Calculated properties

Compound  Symmetry  Functional  Incompressibility [GPa]
Ca4ScSe5  I4/mmm  r2SCAN+rVV10  59
C3H5KO4  No. 14  r2SCAN+rVV10  24